Computed values

3C-SiC [F-43m], interstitial Si, 3C polytype, charge +2, spin 1, about C3v symmetry, nucleus: C with 4 Si at 1.87 to 1.91 Å, 4.73 Å from the atom with the most spin, mean of 3 alike
functional: r2SCAN on HSE06 geometries
remark: the ground state is unsure; the cell is far too small for this state; in a test radical the isotropic part was over 25% off the all-electron value
A_iso(¹³C): 9.88 MHz
axial component b of the carbon-13 hyperfine tensor (A∥ = a + 2b): 0.02 MHz

cubic diamond (C), V_C-Be_C pair, charge +1, spin 1/2, about Cs symmetry, nucleus: C with 4 C at 1.54 to 1.56 Å, 2.43 Å from the atom with the most spin, mean of 2 alike
functional: HSE06
remark: may not be the lowest state of this charge
A_iso(¹³C): 14.4 MHz
axial component b of the carbon-13 hyperfine tensor (A∥ = a + 2b): 2.82 MHz
∫(ρ↑ − ρ↓) dV over the atom's Voronoi cell: 0.021 electrons
s-orbital spin population in the atom's PAW sphere: 0.002 electrons
p-orbital spin population in the atom's PAW sphere: 0.014 electrons